DFT results

| Compound | Symmetry | System | Theory | Remark | Result |
|---|---|---|---|---|---|
| Ca2GeSe4 | Ama2 | - | TASK | - | electron effective mass m* 0.48 m0 |
| Cs3Cd2Cl7 | I4/mmm | - | r²SCAN+rVV10 | doubtful | hole conductivity effective mass (directional harmonic mean) 1.049 m0 |
| CaHgBr2 | R-3m | - | r²SCAN | - | V/N 42.0 A^3/atom |
| MoCu4 | I4/mmm | - | optB88-vdW | doubtful: it includes the strain energy of another functional's geometry | formation energy from the elements 0.10 eV per atom |
| Mg2Cu3As | R-3m | - | MS-PBEl | - | formation energy from the elements -0.20 eV per atom |
| Rb5LiO6 | Imm2 | - | MACE-MPA-0 (machine-learned potential) | - | formation energy from the elements -1.17 eV per atom |
| hexagonal perovskite Ba5Ta4O15 | - | (0001) biaxial strain, ε = +2% | r²SCAN | - | theoretical lowest direct bandgap 3.518 eV |
| Zr3Sb | Pm-3m | - | rSCAN | - | average DOS within approximately ±0.2 eV of the Fermi level 1.285 states/eV per atom; average vF 3.156 10⁵ m/s |